DFT results

[HSE06 (partly with r2SCAN force constants) + T-matrix and Boltzmann transport] zinc-blende Ge0.5Si0.5, C in an interstitial position (C_i), modeled as ordered, spin-1/2 defects of charge +1 at 1 × 10²⁶ m⁻³, scattering by free carriers omitted (remark: the same calculation in r2SCAN missed its lab check on dopants that give free carriers; leaves out scattering by the defect's spin or reorientation; from a small supercell, whose images affect the defect strongly; the real, disordered material conducts heat much less well): lattice thermal conductivity at 300 K with defect scattering from force-constant changes only (defect mass neglected) = 47.5 W m-1 K-1
[PBEsol (partly with r2SCAN force constants) + T-matrix and Boltzmann transport] rhombohedral indium gallium zinc oxide (ZnInGaO4) (R3m, rhombohedral), In-site Ce (CeIn), ordered cell, q = +1, no phonon-electron scattering, isotropic average (remark: the same calculation in r2SCAN missed its lab check on dopants that give free carriers; the defect's scattering is probably a little low; the real, disordered material conducts heat much less well): k_L (300 K, defect conc. 1e17 cm⁻³) = 22.7 W m-1 K-1, κ_L at 300 K with 1 × 10¹⁸ defects/cm³ = 22.7 W m-1 K-1, lattice thermal conductivity κ_l (300 K, 1e19 defects/cm³) = 22.5 W m-1 K-1, lattice thermal conductivity (LTC) with 1 × 10^20 defects/cm^3 at T = 300 K = 21.1 W m-1 K-1, phonon thermal conductivity at 300 K and a defect density of 1 × 10²¹ cm⁻³ = 15.2 W m-1 K-1
[HSE06 (partly with r2SCAN force constants) + T-matrix and Boltzmann transport] bixbyite indium oxide, In-site La (LaIn), +2 charge state on the C2 indium site, excluding phonon scattering by free carriers (remark: the same calculation in r2SCAN missed its lab check on dopants that give free carriers; the defect's scattering is probably a little low; rough, as it's largely extrapolated to long waves): phonon thermal conductivity at 300 K and a defect density of 1 × 10²¹ cm⁻³ = 4.16 W m-1 K-1
[PBEsol (partly with r2SCAN force constants) + T-matrix and Boltzmann transport] 4H-SiC (P63mc), Mn on C's site, 4H polytype, quasi-cubic (k) C site, charge +1, 2 unpaired electrons, Mn relaxed off the site, like an interstitial beside a vacancy, no free-carrier scattering, averaged over directions (remark: the same calculation in r2SCAN missed its lab check on dopants that give free carriers; the defect's scattering is probably a little low; leaves out scattering by the defect's spin or reorientation; from a small supercell, whose images affect the defect strongly): k_L (300 K, defect conc. 1e17 cm⁻³) = 421 W m-1 K-1, κ_L at 300 K with 1 × 10¹⁸ defects/cm³ = 393 W m-1 K-1, lattice thermal conductivity κ_l (300 K, 1e19 defects/cm³) = 284 W m-1 K-1, lattice thermal conductivity (LTC) with 1 × 10^20 defects/cm^3 at T = 300 K = 142 W m-1 K-1
[PBEsol (partly with r2SCAN force constants) + T-matrix and Boltzmann transport] zinc-blende aluminum antimonide, Al-site W (WAl), defect charge +1, spin moment 2 μ_B, concentration 1·10²⁰ cm⁻³, neglecting scattering by free electrons and holes (remark: the same calculation in r2SCAN missed its lab check on dopants that give free carriers; the defect's scattering is probably a little low; leaves out scattering by the defect's spin or reorientation): lattice thermal conductivity at 300 K with defect scattering from force-constant changes only = 27.1 W m-1 K-1
[PBEsol (partly with r2SCAN force constants) + T-matrix and Boltzmann transport] β-gallium oxide (C2/m, monoclinic), Ga-site Mn (MnGa), octahedral Ga site, charge state +1, 3 unpaired electrons, no free-carrier scattering, 1×10²⁰ cm⁻³, direction-averaged (remark: the same calculation in r2SCAN missed its lab check on dopants that give free carriers; the defect's scattering is probably a little low; leaves out scattering by the defect's spin or reorientation): lattice thermal conductivity at 300 K with defect scattering from force-constant changes only = 16.2 W m-1 K-1
[HSE06 (partly with r2SCAN force constants) + T-matrix and Boltzmann transport] C (Fd-3m), interstitial Na, charge -1, no free-carrier scattering (remark: the same calculation in r2SCAN missed its lab check on dopants that give free carriers; from a small supercell, whose images affect the defect strongly): k_L (300 K, defect conc. 1e17 cm⁻³) = 2590 W m-1 K-1, κ_L at 300 K with 1 × 10¹⁸ defects/cm³ = 2380 W m-1 K-1, lattice thermal conductivity κ_l (300 K, 1e19 defects/cm³) = 1500 W m-1 K-1, lattice thermal conductivity (LTC) with 1 × 10^20 defects/cm^3 at T = 300 K = 581 W m-1 K-1
[r2SCAN + T-matrix and Boltzmann transport] wurtzite zinc oxide, Al in an interstitial position (Al_i), defects of charge +3 at 1×10²⁰ cm⁻³, no scattering by free electrons or holes, mean over crystal directions (remark: this method missed its lab check on dopants that give free carriers; the defect's scattering is probably a little low; rough, as an atom is too loosely held to be harmonic; its structure depends on the supercell's size): lattice thermal conductivity at 300 K with defect scattering from force-constant changes only (defect mass neglected) = 19.4 W m-1 K-1
[r2SCAN + T-matrix and Boltzmann transport] bromellite (beryllium oxide), Be-site C (CBe), 1E20 defects/cm3 of charge -2, C shifted off its lattice site (interstitial-like, adjacent vacancy), phonon scattering by carriers not included (remark: this method missed its lab check on dopants that give free carriers; the defect's scattering is probably a little low): κ_L (⊥ c, 300 K) = 121 W m-1 K-1, phonon thermal conductivity parallel to the c-axis at T = 300 K = 122 W m-1 K-1
[HSE06 (partly with r2SCAN force constants) + T-matrix and Boltzmann transport] wurtzite indium nitride, In-site Y (YIn), electrically neutral, 1x10^20 defects/cc (remark: the same calculation in r2SCAN missed its lab check): κ_L (⊥ c, 300 K) = 96.3 W m-1 K-1, phonon thermal conductivity parallel to the c-axis at T = 300 K = 97.6 W m-1 K-1
[PBEsol (partly with r2SCAN force constants) + T-matrix and Boltzmann transport] beta-silicon nitride (P6_3/m, hexagonal), Pt in an interstitial position (Pt_i), neutral defect, directionally averaged (remark: the same calculation in r2SCAN missed its lab check; may not be converged in the phonon mesh; the change in the bonds probably reaches beyond the atoms calculated; this method makes the pure crystal's conductivity far too high): k_L (300 K, defect conc. 1e17 cm⁻³) = 162 W m-1 K-1, κ_L at 300 K with 1 × 10¹⁸ defects/cm³ = 159 W m-1 K-1, lattice thermal conductivity κ_l (300 K, 1e19 defects/cm³) = 139 W m-1 K-1, lattice thermal conductivity (LTC) with 1 × 10^20 defects/cm^3 at T = 300 K = 81.2 W m-1 K-1, phonon thermal conductivity at 300 K and a defect density of 1 × 10²¹ cm⁻³ = 22.5 W m-1 K-1
[HSE06 (partly with r2SCAN force constants) + T-matrix and Boltzmann transport] cassiterite (tin dioxide), O-site C (CO), 1×10²⁰ defects per cm³ in the -1 charge state, 1 unpaired spin each, without phonon-carrier scattering, isotropic average (remark: the same calculation in r2SCAN missed its lab check on dopants that give free carriers; the defect's scattering is probably a little low; leaves out scattering by the defect's spin or reorientation): lattice thermal conductivity κ_L at 300 K for a boundary mean free path of 20 nm = 11.5 W m-1 K-1, lattice thermal conductivity κ_L at 300 K for a boundary mean free path of 100 nm = 21.7 W m-1 K-1, lattice thermal conductivity κ_L at 300 K for a boundary mean free path of 1000 nm = 34.4 W m-1 K-1
[PBEsol (partly with r2SCAN force constants) + T-matrix and Boltzmann transport] monoclinic ZrO2 (P21/c), Fe on Zr's site, charge -1, 5 unpaired electrons, no free-carrier scattering, averaged over directions (remark: the same calculation in r2SCAN missed its lab check on dopants that give free carriers; the defect's scattering is probably a little low; leaves out scattering by the defect's spin or reorientation; the host's anharmonic force constants fit less well than usual): k_L (300 K, defect conc. 1e17 cm⁻³) = 10.7 W m-1 K-1, κ_L at 300 K with 1 × 10¹⁸ defects/cm³ = 10.7 W m-1 K-1, lattice thermal conductivity κ_l (300 K, 1e19 defects/cm³) = 10.5 W m-1 K-1, lattice thermal conductivity (LTC) with 1 × 10^20 defects/cm^3 at T = 300 K = 9.26 W m-1 K-1, phonon thermal conductivity at 300 K and a defect density of 1 × 10²¹ cm⁻³ = 5.62 W m-1 K-1
[HSE06 (partly with r2SCAN force constants) + T-matrix and Boltzmann transport] MgO (Fm-3m), interstitial P, charge -1, no free-carrier scattering, 1e20 defects/cm³ (remark: the same calculation in r2SCAN missed its lab check on dopants that give free carriers; the defect's scattering is probably a little low): lattice thermal conductivity at 300 K with defect scattering from force-constant changes only (defect mass neglected) = 31.4 W m-1 K-1
[HSE06 (partly with r2SCAN force constants) + T-matrix and Boltzmann transport] wurtzite aluminum nitride (P6_3mc, hexagonal), Al-site Cr (CrAl), defect charge -1, spin moment 4 μ_B, concentration 1·10²⁰ cm⁻³, neglecting scattering by free electrons and holes (remark: the same calculation in r2SCAN missed its lab check on dopants that give free carriers; the defect's scattering is probably a little low; leaves out scattering by the defect's spin or reorientation): κ_L (⊥ c, 300 K) = 139 W m-1 K-1, phonon thermal conductivity parallel to the c-axis at T = 300 K = 144 W m-1 K-1
[PBEsol (partly with r2SCAN force constants) + T-matrix and Boltzmann transport] wurtzite GaN (P63mc), interstitial Fe, charge +1, 3 unpaired electrons, no free-carrier scattering, 1e20 defects/cm³ (remark: the same calculation in r2SCAN missed its lab check on dopants that give free carriers; the defect's scattering is probably a little low; leaves out scattering by the defect's spin or reorientation): κ_L (⊥ c, 300 K) = 90.4 W m-1 K-1, phonon thermal conductivity parallel to the c-axis at T = 300 K = 82.7 W m-1 K-1